First-principles data

Al7As3Sb4 (R3) was studied in PBEsol, where its directional harmonic mean hole mass ⟨1/mh*⟩⁻¹ equals 0.202 m₀.

Within rev-vdW-DF2, InGaTe3 (R3m) is found to have a D(E) averaged from about 0.2 eV below to about 0.2 eV above EF of 0.338 states/eV per atom.

Within r²SCAN, PtSeO4 (Cmcm) (on the lattice of NiSeO4) is found to have a mean nearest-neighbour (NN) spacing of 1.856 Å and an average distance from the Pt site to its 6 nearest neighbors of 1.980 Å.

Within PET-OMat-S (machine-learned potential), Pt4GeTe5 (R-3m, rhombohedral) ((11-20) biaxial strain, ε = +1.2%) is found to have an elastic strain energy of 2.421 meV per atom and an average of the two in-plane principal stresses (tension taken as positive) of 1.388 GPa.

Within r²SCAN, BaSrMgGa2Bi4 (Cm, monoclinic) (remark: doubtful) is found to have a D(E) averaged from about 0.2 eV below to about 0.2 eV above EF of 0.200 states/eV per atom.

Within PBEsol, Ti3Ge (Pm-3n, cubic) (remark: without LO-TO splitting) is found to have an ω_max(Γ) of 331 cm^-1.

A nanosheet of Ge2S3Te (both in-plane lattice constants changed by -1.6%) was studied in SCAN+rVV10, where its D(E) averaged from about 0.2 eV below to about 0.2 eV above EF equals 0.229 states/eV per atom.

K2NiF4-type Ca2GeO4 (I4/mmm) (+1.5% uniaxial strain along [110], other dimensions held) was studied in HSE06, where its calculated direct band gap equals 5.476 eV, its elastic strain energy equals 1.867 meV per atom and its uniaxial stress (+ tensile, − compressive) equals 3.767 GPa.

Fe3CoMnNi (P4mm, tetragonal) ((001) biaxial strain, ε = +1.6%) was studied in PET-OMat-S (machine-learned potential), where its elastic strain energy equals 1.974 meV per atom and its average of the two in-plane principal stresses (tension taken as positive) equals 1.740 GPa.

Y5CoHg4 (P4/mmm) was studied in PBEsol, where its average volume per atom equals 23.3 Å3/atom.

Within r²SCAN, Ge2BiSbTe6 (Cm, monoclinic) is found to have a calculated energy band gap of 0.21 eV.

Within MACE-MPA-0 (machine-learned potential), KNa2YCl6 (R3) (+1.5% biaxial strain in the (0001) plane) is found to have an elastic strain energy of 1.177 meV per atom and an average of the two in-plane principal stresses (tension taken as positive) of 0.415 GPa.

Pt3Ti2CuAl6 (Cmmm, orthorhombic) was studied in AM05, where its D(E) averaged from about 0.4 eV below to about 0.4 eV above EF equals 0.496 states/eV per atom.

Within GLLB-SC, Tl2SCl4Br2 (I4/mmm, tetragonal) is found to have a directional harmonic mean hole mass ⟨1/mh*⟩⁻¹ of 2.299 m₀.

NaAgF3 (Pm-3m, cubic) was studied in SevenNet-0 (machine-learned potential), where its bulk modulus B equals 54 GPa.

BaPdBi2 (Cmcm, orthorhombic) (with the lattice vectors of BaNiBi2) was studied in PBEsol, where its mean nearest-neighbour (NN) spacing equals 2.884 Å and its average distance from the Pd site to its 5 nearest neighbors equals 2.707 Å.